Computed values

When the gas-phase dissociation InBr3(PMe3) → InBr2(PMe3) + Br is calculated with B2GP-PLYP-D3(BJ)//ωB97X-D3(BJ) (remark: not checked against measurements), the bond dissociation energy D_0 is 3.54 eV.
When gaseous PEt3 (name: triethylphosphine) is calculated with binary-encounter-Bethe (BEB) theory on Hartree-Fock orbitals with an ωB97M-V threshold (remark: not checked against measurements), the peak electron-impact TICS is 20.2 Å² and the electron impact energy at maximum σ$_{ion}$ is 71 eV.
When Bi on Zr's site in monoclinic ZrO2 [P21/c] (in its lowest form at each charge) is calculated with r2SCAN meta-GGA (remark: not checked against measurements), the lowest diagonal component of the elastic dipole tensor in its principal axes, for charge state -1 and a Fermi level at the valence band edge (positive if it swells the crystal) is 10.4 eV, the second-largest principal value of the elastic dipole tensor P$_{ij}$ at q = -1 with the Fermi level at the valence band edge (positive sign for expansion) is 14.8 eV and the maximum principal elastic dipole, charge -1, E$_F$ − E$_{VBM}$ = 0 (positive for expansion) is 17.9 eV.
We ran r²SCAN+rVV10 + spin-orbit coupling on free-standing GaTe monolayer with O at the Te site (remark: depends on the cell's size; such values missed their lab check) and found that its acceptor ionization energy (-1/0) is 1.81 eV, its (-1/0) thermodynamic transition level below the conduction band edge is -0.10 eV and its (0/-1) charge transition level relative to the vacuum level is -3.60 eV.
We ran HSE06 on r²SCAN geometries on an O vacancy holding two H (charge +1; as H2; the missing O was bonded to 3 Ga; nearest metals Ga at 2.2 Å, Ga at 2.2 Å, Ga at 2.5 Å, In at 3.5 Å and Ga at 3.7 Å) in amorphous In-Ga oxide (In:Ga = 1:5) (remark: not checked against measurements; a learned potential made the glass; it may ionize in a larger cell; this form is never the stable one in HSE06) and found that its overall ESR hyperfine broadening from In, Ga and H nuclei (standard deviation σ) is 64.3 mT, its root-mean-square width of the entire electron spin resonance spectrum arising from indium, gallium and hydrogen hyperfine interactions (neglecting the nucleus that broadens it most) is 37.3 mT and its normalized participation ratio of the spin density (~180-atom cell) is 0.048.
We ran RPBE//rev-vdW-DF2 on the reaction MoH2Cp2(g) + 6 O3(g) → Mo(s) + 8 CO2(g) + 2 CO(g) + 6 H2(g) (remark: this method missed its lab check, putting depositions too far uphill) and found that its ΔE$_{elec}$ of reaction is -42.91 eV, its free energy change of the reaction at 200 °C, 1 bar of each gas is -49.29 eV, its free energy change of the reaction at 300 °C, 1 bar of each gas is -50.47 eV and its free energy change of the reaction at 400 °C, 1 bar of each gas is -51.66 eV.
When Zr replacing In at the I$_2$ fault, (0001) plane, in InN [No. 186] (charge state +1) is calculated with PBEsol on r²SCAN geometries (remark: not checked against measurements), the dopant segregation energy at the site closest to the fault plane, taken from the side of the polar fault with the lower dopant energy, negative values meaning segregation is favored is 0.172 eV and the dopant segregation energy at the most favorable site near the fault, taken from the side of the polar fault with the lower dopant energy, negative values meaning segregation is favored is 0.009 eV.
We ran r²SCAN + Boltzmann transport with electron-phonon scattering on LuPtP [P-6m2] (remark: this method missed its lab check on Hall coefficients for a constant mean free path; the lattice has imaginary phonons at 295 K in one or more functionals; the phonons aren't converged) and found that its ordinary R$_H$ (B ∥ a, B → 0, 295 K) is -0.811 ×10⁻¹⁰ m³/C, its low-field ordinary Hall coefficient R$_H$ at 295 K for B ∥ c is 12.8 ×10⁻¹⁰ m³/C, its ordinary ⟨R$_H$⟩ (295 K, B → 0, orientation average) is 3.73 ×10⁻¹⁰ m³/C and its phonon-limited μ$_H$ at 295 K (from directional averages) is 12 cm²/Vs.